r2SCAN+rVV10 gives the ordered Mg0.75Hg0.25Te (210) surface (space group P-43m) a specific surface energy of 0.45 J m-2.